[vdW-DF-C09] ScPd2Zn3 [P6/mmm]: heat of formation = -0.58 eV per atom
[RPA@r2SCAN] HfSc2N2 [R-3m, No. 166]: heat of formation = -1.56 eV per atom
[PET-OMAD-S (machine-learned potential)] Pd2Nb [I4/mmm, No. 139]: heat of formation = -0.41 eV per atom
[rev-vdW-DF2] Zr4MgSn [I422] (remark: doubtful: it includes the strain energy of another functional's geometry): heat of formation = -0.14 eV per atom
[HSE06+D3(BJ)] Hf3S2Se2Te2 [P3m1]: heat of formation = -1.45 eV per atom
[HSE06] Sn5GeS2Se2Te2 [Cm, No. 8]: heat of formation = -0.28 eV per atom
[HSE06] InIrHfMg [F-43m, No. 216]: heat of formation = -0.59 eV per atom
[vdW-DF3-opt2] Rb3AgF4 [Immm]: heat of formation = -2.36 eV per atom
[r2SCAN] Ti4S3O3 [C2, No. 5] (remark: doubtful): heat of formation = -2.23 eV per atom
[PBEsol] CdBaO2 [R-3m, No. 166]: heat of formation = -1.75 eV per atom
[HSE06] PdNiCo4Y6 [I4/mmm, No. 139]: heat of formation = -0.48 eV per atom
[MACE-MPA-0 (machine-learned potential)] BiTaCs2O6 [Fm-3m, No. 225]: heat of formation = -1.83 eV per atom
[WC] AlGaIn2Sb4 [R3m, No. 160] (remark: doubtful: it includes the strain energy of another functional's geometry): heat of formation = -0.08 eV per atom
[r2SCAN+D3(BJ)] GeHf2SiSb2 [P-4m2, No. 115]: heat of formation = -0.56 eV per atom
[rSCAN] Al5P3As2 [R3m, No. 160] (remark: doubtful: it includes the strain energy of another functional's geometry): heat of formation = -0.71 eV per atom
[HSE06] Cu3Cr [Fm-3m, No. 225] (remark: not the ground state): heat of formation = 0.15 eV per atom